| crystal | space group | system | functional | remark | result |
|---|---|---|---|---|---|
| Al4ZnAu | No. 141 | fixed NiZnAl4 cell | r²SCAN | - | mean distance to the nearest neighbour 2.482 Å; mean distance from the Au site to its 8 nearest neighbours 2.524 Å |
| InTlRb2O4 | No. 10 | - | GGA-PBEsol | - | shear modulus (Hill average) 39.32 GPa; Young's modulus (Hill average) 102.5 GPa; Poisson's ratio (Hill average) 0.304; longitudinal speed of sound in a polycrystal 4.405 km/s; transverse speed of sound in a polycrystal 2.337 km/s |
| Cd2PAt | No. 122 | - | GGA-PBEsol | - | hole mass (harmonic mean over directions) 0.154 m_e; shear modulus (Hill average) 11.05 GPa; Young's modulus (Hill average) 30.15 GPa; elastic constant C11 44.67 GPa; elastic constant C12 31.17 GPa |
| Ca2Co3Ag | R-3m | - | r²SCAN | - | volume 17.4 Å³ per atom |
| Ti4RuCu | P4/mmm | - | HSE03 | - | density of states within about 0.2 eV of the Fermi level 0.525 states/eV per atom |
| Ir2BaSb2 | No. 139 | - | MS2 | - | volume 24.2 Å³ per atom |
| NbAu3 | P4/nmm | - | GGA-PBEsol | without LO-TO splitting | highest zone-center phonon 175 cm⁻¹ |
| Au5Mo | No. 65 | - | GGA-PBEsol | not the ground state; doubtful: two programs disagree under PBEsol | density of states within about 0.2 eV of the Fermi level 0.813 states/eV per atom |